GaPd4La2Ge3 (112) surface (P-4m2)
functional: RPBE
remark: on (112), S next to La and Pd, H to Ga, La and Pd
energy of H2S's fragments side by side in RPBE: -0.86 eV